First-principles data

Calculations on the CoIr₂Sc₃(101̄0) surface in P3̄m1 (film 3.9 angstroms in thickness) with HISS yield a total magnetic moment per atom of 0.3 μB per atom.

Calculations on a Hf_Zr center in C₃Nb₃Zr in R3m (substitution level 1/4) with vdW-DF-C09 (remark: doubtful: it includes the strain energy of another functional's geometry) yield an energy of substitution of 0.0 eV.

With HISS, we obtain for the BiIn₂Ti₅(100) surface in I4/mmm (film 4.2 angstroms in thickness) a D(E) averaged from about 0.2 eV below to about 0.2 eV above E_F of 0.513 states/eV per atom.

Calculations on the BaPdZn₂(112̄0) surface in R3m (film 4.4 angstroms in thickness) with DFT-PBEsol yield an electron work function of 2.6 eV.